With rev-vdW-DF2, we obtain for SnSi2C3 in P3m1 a formation energy of 0.63 eV per atom.

Experiment gives Ge (Fd-3m) a highest zone-centre phonon of 301 cm⁻¹ (diamond type, Raman scattering). With GFN1-xTB (tight binding), we obtain for Ge (germanium) (remark: without LO-TO splitting) a highest phonon wavenumber at q = 0 (without LO–TO splitting) of 229 cm⁻¹.

In the lab, Fe0.5Ni0.5 (alloy, Fm-3m) shows a saturation moment per atom of 1.56 μB (single crystal, 300 K, disordered, volume magnetization). Calculations on NiFe in P-6m2 with DFT-PBE yield a total magnetic moment per atom of 1.61 Bohr magnetons per atom.

With DFT-PBEsol, we obtain for Li2Si2O5 (lithium disilicate) in Ccc2 (remark: doubtful) a hole effective mass (harmonic mean over directions) of 3.917 m₀.

With DFT-PBE, we obtain for monoclinic HfO2 in P21/c (-1.5% biaxial strain in the (100) plane) (remark: doubtful) a minimum distance from Hf to its nearest neighbors of 2.053 Å.

With DFT-PBEsol, we obtain for InGaNAs in P3m1 (+1.2% uniaxial strain along [1-100]) an a-axis lattice constant of 3.635 Å, a lattice constant c of 6.597 Å, a ρ of 6.064 g/cc, an average nearest-neighbor distance of 2.235 Å, a minimum distance from As to its nearest neighbors of 2.514 Å and a distance from arsenic to the furthest atom in its first coordination sphere of 2.552 Å.

Calculations on Mo2S3Se in Imm2 (-1.5% biaxial strain in the (001) plane) with PBE+D3(BJ) yield a volume per atom of 17.4 Å^3/atom.

Calculations on CrNi6Al in P4/mmm with DFT-PBE yield a lowest optical phonon frequency at Γ (imaginary shown as negative) of 137.1 cm⁻¹.

With DFT-PBE, we obtain for CrMnS2 in P4/mmm a volume per atom of 16.3 Å^3/atom.

Calculations on CdSbS3 in C2/m with PBE+D3(BJ) yield a volume per atom of 23.5 Å^3/atom.

With DFT-r2SCAN, we obtain for Mg2YTaO6 in P4/mmm a computed minimum direct band gap of 1.286 eV.

Calculations on normal spinel magnesium gallate (+2% biaxial strain in the (001) plane) with HSE06@PBE yield a computed minimum direct band gap of 4.510 eV.

With DFT (LDA), we obtain for Pd3Au3Sn2 in Pmm2 (-2.4% biaxial strain in the (001) plane, other dimensions held) an electronic DOS in a window of about ±0.2 eV centered on the Fermi energy of 0.388 states/eV per atom.

With DFT-r2SCAN, we obtain for FeB-type LaCu a volume per atom of 24.6 Å^3/atom.

In the lab, GaN (P63mc) shows a bulk modulus of 187 GPa (wurtzite, bulk material, high-pressure X-ray diffraction). With DFT-PBE, we obtain for GaN (gallium nitride) a bulk modulus of 171 GPa.

Calculations on BaSr2Ti3O9 in P-3m1 with DFT-PBEsol yield an effective mass of electrons of 0.55 m₀.